1. ZrCu2S3 (P2_1/m, No. 11), 2D sheet, 2-layer: rVV10 (remark: doubtful: the cells may differ in a second way, such as a distortion that only some of them made, so their differences needn't come from the stated change) electron affinity 4.8 eV